| Formula | Space group | Case | Theory | Result |
|---|---|---|---|---|
| MgGa2SnO6 | R3 | - | r²SCAN | static permittivity 12.6 |
| rhombohedral Pt2In14Ga3O8F15 | No. 148 | - | r²SCAN | highest phonon frequency 677 cm-1; mean phonon frequency 243 cm-1; Debye temperature of the mean phonon frequency 466 K; widest phonon gap 40 cm-1; zero point energy 45.1 meV/atom; isochoric specific heat at 298 K 0.347 J/(g K) |
| Al2O3 | C2/m | electrons | HSE06 with spin–orbit coupling | Seebeck coefficient at 300 K (doping 1e+18 per cm³) -374 μV/K; Seebeck coefficient at 300 K (doping 1e+19 per cm³) -186 μV/K; Seebeck coefficient at 300 K (doping 1e+20 per cm³) -55 μV/K |
| Rb4H4Te2O10·10H2O | P-1 | electrons | HSE06 with spin–orbit coupling | Seebeck coefficient at 600 K (doping 1e+18 per cm³) -554 μV/K; Seebeck coefficient at 600 K (doping 1e+19 per cm³) -358 μV/K; Seebeck coefficient at 600 K (doping 1e+20 per cm³) -173 μV/K; Seebeck coefficient at 600 K (doping 1e+21 per cm³) -42 μV/K |